DFT results

We ran RPBE on r²SCAN geometries on the recoil ejection of SiF from the surface of Si(111), with one H on each top Si atom, then modified (added HF: 0.9 per nm²) (kick along the outward normal to the group SiF as a whole, which has 3 Si-Si bonds to the surface and whose Si lies 1.63 Å below the highest atom, 1.15 nm² cell at 0 K) (remark: the same calculation in r2SCAN missed its lab check on differences between elements' cohesive energies) and found that its frozen-fragment dissociation energy for loss of neutral SiF is 5.67 eV.